Crystal, Symmetry, Theory, Result
MgY3La4Te8, R-3m, r2SCAN+rVV10, interband ε2 at 3 eV 2.4; interband ε2 at 5 eV 9.9
InAu6Y, Pmm2, r²SCAN, interband ε2 at 3 eV 8.8; interband ε2 at 5 eV 6.1
AlAg2La3, P4/mmm, r²SCAN, interband ε2 at 3 eV 9.7; interband ε2 at 5 eV 5.1
Cu5PdY6, Cmmm, r²SCAN, interband ε2 at 0.5 eV 54; interband ε2 at 0.75 eV 41; interband ε2 at 1 eV 29; interband ε2 at 1.25 eV 14; interband ε2 at 1.5 eV 6.8; interband ε2 at 2 eV 6.2
ZnAu6La2, P-3m1, r²SCAN, interband ε2 at 3 eV 5.6; interband ε2 at 5 eV 7.8
Ba2ZnSi, Amm2, r²SCAN, interband ε2 at 3 eV 9.9; interband ε2 at 5 eV 4.7
AlPt9Zr2, P4/mmm, r²SCAN, interband ε2 at 0.5 eV 20; interband ε2 at 0.75 eV 27; interband ε2 at 1 eV 25; interband ε2 at 1.25 eV 23; interband ε2 at 1.5 eV 30; interband ε2 at 2 eV 34
Al2Ta2Hf, P4/mbm, r²SCAN, interband ε2 at 3 eV 16; interband ε2 at 5 eV 9.6
SnInAu2, Pm, r²SCAN, interband ε2 at 0.5 eV 88; interband ε2 at 0.75 eV 73; interband ε2 at 1 eV 58; interband ε2 at 1.25 eV 45; interband ε2 at 1.5 eV 38; interband ε2 at 2 eV 17
PtRh6Mo2, Fmmm, r²SCAN, interband ε2 at 0.5 eV 174; interband ε2 at 0.75 eV 118; interband ε2 at 1 eV 90; interband ε2 at 1.25 eV 75; interband ε2 at 1.5 eV 58; interband ε2 at 2 eV 45
GaZr6Sb2, P-62m, r²SCAN, interband ε2 at 3 eV 16; interband ε2 at 5 eV 7.2
Zn6AuCu, P-1, r²SCAN, interband ε2 at 0.5 eV 51; interband ε2 at 0.75 eV 36; interband ε2 at 1 eV 35; interband ε2 at 1.25 eV 35; interband ε2 at 1.5 eV 31; interband ε2 at 2 eV 24
In9YCa2, P4/mmm, r²SCAN, interband ε2 at 0.5 eV 71; interband ε2 at 0.75 eV 67; interband ε2 at 1 eV 51; interband ε2 at 1.25 eV 50; interband ε2 at 1.5 eV 42; interband ε2 at 2 eV 17
CaY2HfN4, P2/m, r²SCAN, interband ε2 at 0.5 eV 0.50; interband ε2 at 0.75 eV 0.37; interband ε2 at 1 eV 1.6; interband ε2 at 1.25 eV 4.6; interband ε2 at 1.5 eV 6.0; interband ε2 at 2 eV 5.7
WNi2Rh2, C2/m, r²SCAN, interband ε2 at 3 eV 28; interband ε2 at 5 eV 8.6
AgSrTe2Se4, I-42m, r2SCAN+rVV10, interband ε2 at 0.5 eV 130; interband ε2 at 0.75 eV 50; interband ε2 at 1 eV 26; interband ε2 at 1.25 eV 18; interband ε2 at 1.5 eV 11; interband ε2 at 2 eV 10
Al5PdNiLa, Imm2, r²SCAN, interband ε2 at 3 eV 15; interband ε2 at 5 eV 8.7
Ga4Cu3MgY2, P-4m2, r²SCAN, interband ε2 at 3 eV 11; interband ε2 at 5 eV 7.4
GaZn6Mg, Pmm2, r²SCAN, interband ε2 at 0.5 eV 124; interband ε2 at 0.75 eV 68; interband ε2 at 1 eV 50; interband ε2 at 1.25 eV 51; interband ε2 at 1.5 eV 47; interband ε2 at 2 eV 30
InAgPdSr, R3m, r²SCAN, interband ε2 at 3 eV 5.2; interband ε2 at 5 eV 3.8
IrPt3Sn4, P2/m, r²SCAN, interband ε2 at 0.5 eV 33; interband ε2 at 0.75 eV 14; interband ε2 at 1 eV 12; interband ε2 at 1.25 eV 18; interband ε2 at 1.5 eV 22; interband ε2 at 2 eV 10
Sn5Ni5NbZr4, R3m, r²SCAN, interband ε2 at 0.5 eV 8.1; interband ε2 at 0.75 eV 3.3; interband ε2 at 1 eV 0.66; interband ε2 at 1.25 eV 1.3; interband ε2 at 1.5 eV 7.5; interband ε2 at 2 eV 23
Ga2Cu4Y3, C2/m, r²SCAN, interband ε2 at 3 eV 7.0; interband ε2 at 5 eV 8.6
GaMoVC, P-6m2, r²SCAN, interband ε2 at 0.5 eV 46; interband ε2 at 0.75 eV 45; interband ε2 at 1 eV 39; interband ε2 at 1.25 eV 25; interband ε2 at 1.5 eV 17; interband ε2 at 2 eV 16
InAuCu3, Imma, r²SCAN, interband ε2 at 0.5 eV 86; interband ε2 at 0.75 eV 49; interband ε2 at 1 eV 25; interband ε2 at 1.25 eV 17; interband ε2 at 1.5 eV 9.7; interband ε2 at 2 eV 11
Zr3BN, Cmcm, r²SCAN, interband ε2 at 3 eV 11; interband ε2 at 5 eV 9.0
YScAu2Si2, P3m1, r²SCAN, interband ε2 at 0.5 eV 17; interband ε2 at 0.75 eV 12; interband ε2 at 1 eV 13; interband ε2 at 1.25 eV 15; interband ε2 at 1.5 eV 26; interband ε2 at 2 eV 28
Y4C, P-3m1, r²SCAN, interband ε2 at 3 eV 12; interband ε2 at 5 eV 5.2
IrCoFeV, Pmmm, r²SCAN, interband ε2 at 0.5 eV 38; interband ε2 at 0.75 eV 30; interband ε2 at 1 eV 31; interband ε2 at 1.25 eV 35; interband ε2 at 1.5 eV 37; interband ε2 at 2 eV 52
AgSb5, Cmmm, r2SCAN+rVV10, interband ε2 at 0.5 eV 98; interband ε2 at 0.75 eV 63; interband ε2 at 1 eV 42; interband ε2 at 1.25 eV 42; interband ε2 at 1.5 eV 46; interband ε2 at 2 eV 23
IrRh2La, R-3m, r²SCAN, interband ε2 at 3 eV 18; interband ε2 at 5 eV 9.4
Ti5Si3N, P6_3/mcm, r²SCAN, interband ε2 at 0.5 eV 51; interband ε2 at 0.75 eV 36; interband ε2 at 1 eV 29; interband ε2 at 1.25 eV 24; interband ε2 at 1.5 eV 24; interband ε2 at 2 eV 20